Calculated properties

Ga2Al2NP3 (C2) was studied in RPA@r2SCAN, where its formation energy per atom equals -0.7 eV atom⁻¹.
ordered Cs0.5Na0.5MgSb0.5As0.5 (Imm2) was studied in PBEsol+D3(BJ) (remark: doubtful: it includes the strain energy of another functional's geometry), where its formation energy per atom equals -0.6 eV atom⁻¹.
Sc4AsSbPBi (P2/m) was studied in r2SCAN+rVV10 (remark: doubtful: it includes the strain energy of another functional's geometry), where its formation energy per atom equals -1.2 eV atom⁻¹.
SrIn2SnO6 (R-3) was studied in LDA, where its formation energy per atom equals -2.2 eV atom⁻¹.
LaHfPt2Ge2 (P-3m1) was studied in rev-vdW-DF2, where its formation energy per atom equals -1.0 eV atom⁻¹.
Within r²SCAN, MgHfAs2 (R-3m) is found to have a formation energy per atom of -0.9 eV atom⁻¹.
Hf3MoSSe5Te2 (Pm) was studied in r2SCAN+rVV10, where its formation energy per atom equals -1.1 eV atom⁻¹.
CsCd2 (Imma) was studied in PET-OMat-S (machine-learned potential), where its formation energy per atom equals -0.1 eV atom⁻¹.